Task: estimate the DFT-PBEsol result for YNiIn [P-62m].
Answer: mean density of states in a window of roughly ±0.4 eV centred on E_F 0.705 states/eV per atom

Q: What does r²SCAN+SOC give for cubic Ru7Hf4Ge6 [Im-3m]?
A: The mean density of states in a window of roughly ±0.4 eV centred on E_F is 0.466 states/eV per atom.